{"compound": "tetragonal CdHgS2", "space_group": "P-4m2", "method": "PBE+D3", "bulk modulus [GPa]": 69}
{"compound": "cubic In4SbP3", "space_group": "P-43m", "system": "on the lattice of In4SbAs3", "method": "r2SCAN+D3(BJ)-ATM", "bulk modulus [GPa]": 43}
{"compound": "Al5B2P7", "space_group": "R3m", "method": "PET-OMAD-S (machine-learned potential)", "bulk modulus [GPa]": 95}
{"compound": "cubic SbO", "space_group": "Pm-3m", "method": "PET-OMat-S (machine-learned potential)", "bulk modulus [GPa]": 108}